## B2 S4 Sr1 (P2_1/c, #14), Be_{B}, 4e (0.47, 0.58, 0.57)
HSE results
remark: further charges may be stable
(+1/0) level relative to the valence band maximum: 0.29 eV
(+1/0) level's depth below the conduction band minimum: 3.54 eV
(0/-1) level relative to the valence band maximum: 0.39 eV
(0/-1) level's depth below the conduction band minimum: 3.44 eV